Calculations on amorphous La58Sr42 oxide with r²SCAN (remark: a learned potential made the glass) yield a static relative permittivity ε_r of 22.2.
With r2SCAN with HSE06's shift, we obtain for a-As24Se45Si31 (remark: a learned potential made the glass) an index of refraction (n) for 1550 nm light of 2.529.
Calculations on a-Hf0.91La0.09OxNy (N/(N+O) = 0.5) with r2SCAN with HSE06's shift (remark: a learned potential made the glass) yield a computed optical gap E_opt from Tauc extrapolation of 3.13 eV and an index of refraction (n) for 633 nm light of 2.489.
Calculations on a-As24Ge5Sb22Se49 with r²SCAN (remark: a learned potential made the glass) yield a static relative permittivity ε_r of 17.2.
With r²SCAN, we obtain for a-SiO2-BaO (28 mol% BaO, balance SiO2) (remark: a learned potential made the glass) a static relative permittivity ε_r of 7.71.
With r2SCAN+rVV10, we obtain for a-ZnO-Al2O3-MgO (25.6 mol% MgO and 16.3 mol% Al2O3, balance ZnO) (remark: a learned potential made the glass) a material density of 4.265 g/cm³, an E-modulus of 112 GPa, a cation coordination number (mean) of 4.29, an average bond length of 1.938 angstrom and a ΔE_form of -2.36 eV per atom.
Calculations on a-HfO2-La2O3-TiO2 (25 mol% La2O3 and 13.7 mol% TiO2, balance HfO2) with r²SCAN (remark: a learned potential made the glass) yield a static relative permittivity ε_r of 21.9.
With r²SCAN, we obtain for a-Y2O3-HfO2-ZrO2 (33.5 mol% ZrO2 and 29 mol% Y2O3, balance HfO2) (remark: a learned potential made the glass) a static relative permittivity ε_r of 20.9.
Calculations on amorphous TiO2/P2O5-doped SiO2 (12 mol% TiO2 and 9.3 mol% P2O5) with r2SCAN+rVV10 (remark: a learned potential made the glass) yield a material density of 2.392 g/cm³, an E-modulus of 60.4 GPa, a cation coordination number (mean) of 4.07, an average bond length of 1.636 angstrom and a ΔE_form of -2.85 eV per atom.
With r²SCAN, we obtain for amorphous Zr86Hf14 oxide (remark: a learned potential made the glass) a static relative permittivity ε_r of 24.0.
With r²SCAN, we obtain for amorphous Ge35As5Se60 (remark: a learned potential made the glass) a static relative permittivity ε_r of 10.4.
With a learned potential, we obtain for amorphous Al2O3/SrO-doped SiO2 (12.4 mol% Al2O3 and 12.4 mol% SrO) a mass density ρ_m of 2.569 g/cm³, a total atomic number density of 68.42 atoms/nm³ and a mean coordination number (CN) of cations of 4.349.
With r2SCAN with HSE06's shift, we obtain for a-Sb44Se39Te17 (remark: a learned potential made the glass) an index of refraction (n) for 1550 nm light of 4.019.
With r2SCAN with HSE06's shift, we obtain for a-Si0.65Y0.35OxNy (N/(N+O) = 0.54) (remark: a learned potential made the glass) a computed optical gap E_opt from Tauc extrapolation of 4.43 eV and an index of refraction (n) for 633 nm light of 1.966.
With r2SCAN with HSE06's shift, we obtain for a-Ge22Sb22Se24Te32 (remark: a learned potential made the glass) an index of refraction (n) for 1550 nm light of 3.953.
With r²SCAN, we obtain for a-Sn0.77Ga0.13Si0.1O1.935 (remark: a learned potential made the glass) a static relative permittivity ε_r of 13.9.
Calculations on B10Co53Ga19Ni18 amorphous alloy with r²SCAN (remark: a learned potential made the glass) yield a material density of 8.490 g/cm³, a mean coordination number ⟨r⟩ of 12.1, an average bond length of 2.487 angstrom and a ΔE_form of -0.0221 eV per atom.
With r²SCAN, we obtain for a-TiO2-ZrO2-Ta2O5 (40.7 mol% ZrO2 and 13 mol% Ta2O5, balance TiO2) (remark: a learned potential made the glass) a static relative permittivity ε_r of 24.3.
With r2SCAN with HSE06's shift, we obtain for amorphous Hf85Si15 oxynitride with 42% N (remark: a learned potential made the glass) a computed optical gap E_opt from Tauc extrapolation of 3.62 eV and an index of refraction (n) for 633 nm light of 2.320.
Calculations on a-Si0.81La0.14Al0.05OxNy (N/(N+O) = 0.19) with r2SCAN with HSE06's shift (remark: a learned potential made the glass) yield an index of refraction (n) for 633 nm light of 1.700.
With r2SCAN+rVV10, we obtain for amorphous Sn50Si30Ge20 oxide (remark: a learned potential made the glass) a material density of 4.736 g/cm³, an E-modulus of 83.4 GPa, a cation coordination number (mean) of 4.90, an average bond length of 1.899 angstrom and a ΔE_form of -2.03 eV per atom.
With r²SCAN, we obtain for a-La2O3-SiO2-Al2O3 (42.9 mol% La2O3 and 7.5 mol% Al2O3, balance SiO2) (remark: a learned potential made the glass) a static relative permittivity ε_r of 15.9.
With r2SCAN with HSE06's shift, we obtain for a-ZnO-Ga2O3-Al2O3-SnO2 (21.9 mol% Ga2O3, 15.1 mol% Al2O3 and 15.1 mol% SnO2, balance ZnO) (remark: a learned potential made the glass) an index of refraction (n) for 633 nm light of 1.899.
With r2SCAN with HSE06's shift, we obtain for amorphous Lu2O3-doped ZrO2 (21.2 mol% Lu2O3) (remark: a learned potential made the glass) a computed optical gap E_opt from Tauc extrapolation of 5.13 eV and an index of refraction (n) for 633 nm light of 2.134.
Calculations on amorphous Ge35Si15Se39Te11 with r2SCAN+D3 (remark: a learned potential made the glass) yield an energy of formation per atom of -0.115 eV per atom.
With r2SCAN with HSE06's shift, we obtain for a-Ge30S55Te15 (remark: a learned potential made the glass) an index of refraction (n) for 1550 nm light of 2.312.
Calculations on a-SiO2-ZnO-B2O3 (36.2 mol% ZnO and 6.4 mol% B2O3, balance SiO2) with r2SCAN with HSE06's shift (remark: a learned potential made the glass) yield a computed optical gap E_opt from Tauc extrapolation of 4.71 eV and an index of refraction (n) for 633 nm light of 1.605.
With r²SCAN, we obtain for a-Si0.92Ca0.08OxNy (N/(N+O) = 0.75) (remark: a learned potential made the glass) a static relative permittivity ε_r of 8.18.
With r2SCAN+rVV10, we obtain for a-As13Ge11Se76 (remark: a learned potential made the glass) a material density of 4.239 g/cm³, an E-modulus of 13.0 GPa, a mean coordination number ⟨r⟩ of 2.35, an average bond length of 2.387 angstrom and a ΔE_form of -0.0572 eV per atom.
With r2SCAN with HSE06's shift, we obtain for a-As28Ge34Se38 (remark: a learned potential made the glass) an index of refraction (n) for 1550 nm light of 3.541.
Calculations on a-Al2O3-HfO2-MgO (37.3 mol% HfO2 and 13.4 mol% MgO, balance Al2O3) with r2SCAN with HSE06's shift (remark: a learned potential made the glass) yield a computed optical gap E_opt from Tauc extrapolation of 6.00 eV and an index of refraction (n) for 633 nm light of 1.801.
With r²SCAN, we obtain for a-ZnO-SnO2-Ga2O3 (38.3 mol% SnO2 and 9.3 mol% Ga2O3, balance ZnO) (remark: a learned potential made the glass) a static relative permittivity ε_r of 14.0.